First-principles data

DFT-r2SCAN predicts that MnSc2S4 in C2/m (temperature: 600 K) has a lattice thermal conductivity κ_L of 1.8 W/(m K), an isotope-pure lattice thermal conductivity (LTC) of 1.8 W/(m K), a lattice thermal conductivity κ_L for 100 nm grains of 1.5 W/(m K), a lattice contribution to the thermal diffusivity of 0.91 mm²/s, a volumetric heat capacity at constant volume of 1.99 MJ/(m³ K) and a heat-capacity-weighted phonon–phonon linewidth in per cent of frequency of 5.7.

r2SCAN+rVV10 predicts that CsMnAs in P4/nmm (at 300 K) has a lattice thermal conductivity κ_L of 3.0 W/(m K), an isotope-pure lattice thermal conductivity (LTC) of 3.0 W/(m K), a lattice thermal conductivity κ_L for 100 nm grains of 2.2 W/(m K), a lattice contribution to the thermal diffusivity of 2.1 mm²/s, a volumetric heat capacity at constant volume of 1.42 MJ/(m³ K) and a heat-capacity-weighted phonon–phonon linewidth in per cent of frequency of 1.2.

DFT-r2SCAN gives BiMg2ScO6 in R3 (at 300 K) a lattice thermal conductivity κ_L of 9.4 W/(m K), an isotope-pure lattice thermal conductivity (LTC) of 9.5 W/(m K), a lattice thermal conductivity κ_L for 100 nm grains of 4.9 W/(m K), a lattice contribution to the thermal diffusivity of 3.4 mm²/s, a volumetric heat capacity at constant volume of 2.75 MJ/(m³ K) and a heat-capacity-weighted phonon–phonon linewidth in per cent of frequency of 1.3.

DFT-r2SCAN predicts that MgZnSi2As4 in I-4 (temperature: 600 K) has a lattice thermal conductivity κ_L of 7.3 W/(m K), an isotope-pure lattice thermal conductivity (LTC) of 7.4 W/(m K), a lattice thermal conductivity κ_L for 100 nm grains of 3.8 W/(m K), a lattice contribution to the thermal diffusivity of 4.1 mm²/s, a volumetric heat capacity at constant volume of 1.79 MJ/(m³ K) and a heat-capacity-weighted phonon–phonon linewidth in per cent of frequency of 1.6.

r2SCAN+rVV10 predicts that Cs2LiVS4 in Fddd (at 300 K) has a lattice thermal conductivity κ_L of 0.57 W/(m K), an isotope-pure lattice thermal conductivity (LTC) of 0.58 W/(m K), a lattice thermal conductivity κ_L for 100 nm grains of 0.50 W/(m K), a lattice contribution to the thermal diffusivity of 0.46 mm²/s, a volumetric heat capacity at constant volume of 1.23 MJ/(m³ K) and a heat-capacity-weighted phonon–phonon linewidth in per cent of frequency of 4.5.

DFT-r2SCAN gives Ca2Ge7O16 in P-4b2 (temperature: 600 K) a κ_ph ∥ a of 1.3 W/(m K), a lattice thermal conductivity κ_l in the b direction of 1.3 W/(m K) and a lattice thermal conductivity along the c axis of 2.4 W/(m K).

DFT-r2SCAN gives SrPtTeO6 in P312 (temperature: 300 K) a lattice thermal conductivity κ_L of 9.9 W/(m K), an isotope-pure lattice thermal conductivity (LTC) of 10 W/(m K), a lattice thermal conductivity κ_L for 100 nm grains of 6.5 W/(m K), a lattice contribution to the thermal diffusivity of 4.6 mm²/s, a volumetric heat capacity at constant volume of 2.15 MJ/(m³ K) and a heat-capacity-weighted phonon–phonon linewidth in per cent of frequency of 0.77.

DFT-r2SCAN predicts that GaCr4Se8 in F-43m (temperature: 300 K) (remark: metallic, and in good metals electrons carry most of the heat; the lattice part leaves out scattering by electrons, so may be too high) has a lattice thermal conductivity κ_L of 6.5 W/(m K), an isotope-pure lattice thermal conductivity (LTC) of 6.7 W/(m K), a lattice thermal conductivity κ_L for 100 nm grains of 3.5 W/(m K), a lattice contribution to the thermal diffusivity of 3.7 mm²/s, a volumetric heat capacity at constant volume of 1.79 MJ/(m³ K) and a heat-capacity-weighted phonon–phonon linewidth in per cent of frequency of 0.75.

DFT-r2SCAN gives Ca2RuO4 (dicalcium ruthenate) in Pbca (temperature: 600 K) a κ_ph ∥ a of 3.5 W/(m K), a lattice thermal conductivity κ_l in the b direction of 3.4 W/(m K) and a lattice thermal conductivity along the c axis of 3.5 W/(m K).

DFT-r2SCAN gives ZnGeP2 (ZGP) in P-4m2 (temperature: 600 K) a κ_ph ∥ a of 24 W/(m K), a lattice thermal conductivity κ_l in the b direction of 24 W/(m K) and a lattice thermal conductivity along the c axis of 20 W/(m K).

r2SCAN+U gives Cr2SnTeO8 in Cmmm (temperature: 300 K) a lattice thermal conductivity κ_L of 35 W/(m K), an isotope-pure lattice thermal conductivity (LTC) of 37 W/(m K), a lattice thermal conductivity κ_L for 100 nm grains of 18 W/(m K), a lattice contribution to the thermal diffusivity of 13 mm²/s, a volumetric heat capacity at constant volume of 2.72 MJ/(m³ K) and a heat-capacity-weighted phonon–phonon linewidth in per cent of frequency of 0.64.

r2SCAN+rVV10 gives BaGeSe2 in Pmc21 (at 600 K) a lattice thermal conductivity κ_L of 1.0 W/(m K), an isotope-pure lattice thermal conductivity (LTC) of 1.0 W/(m K), a lattice thermal conductivity κ_L for 100 nm grains of 0.87 W/(m K), a lattice contribution to the thermal diffusivity of 0.70 mm²/s, a volumetric heat capacity at constant volume of 1.43 MJ/(m³ K) and a heat-capacity-weighted phonon–phonon linewidth in per cent of frequency of 5.3.